LiScPdGe [P-43m, no. 215] / r2SCAN / density: 5.872 g/cm^3 / average nearest-neighbor distance: 2.645 angstrom / a: 6.392 angstrom
zinc-blende GaN [F-43m], -0.8% uniaxial strain along [110] / LDA / harmonic average of the effective mass of holes over crystal directions: 0.393 mₑ / strain energy Es: 0.733 meV per atom / axial stress under uniaxial loading (tensile positive): -2.294 GPa [lab value: unstrained GaN (phase not stated): hole mass 0.6 m_e (4 K)]
CsAgCdTe2 [I-4m2] / HSE06 / a: 4.662 angstrom / cell length c: 15.97 angstrom / density: 5.818 g/cm^3 / average nearest-neighbor distance: 3.124 angstrom
Pb2ZnO2Cl2 [C2/m, no. 12], on the lattice of Sn2ZnO2Cl2 / LDA / average electron effective mass: 0.41 mₑ
PtCd2Ag2 [Cm, no. 8] / r2SCAN / enthalpy of formation: -0.16 eV atom⁻¹
Co5PtCu [I4mm, no. 107], +2.25% shear strain between [110] and [001] / BEEF-vdW / electronic density of states near the Fermi level (within about 0.2 eV): 1.006 states/eV per atom / spin polarisation of the electronic states near the Fermi level: -68.34 % / highest spin magnetic moment among all atomic sites: 1.705 μ_B
Mn3Fe7Pt2Pd2 [P4mm, no. 99] / GAM (remark: not the ground state) / net magnetic moment μ: 2.29 Bohr magnetons per atom
CeIr3B [Pm-3m, no. 221] / LDA / atomic volume: 14.7 Å3/atom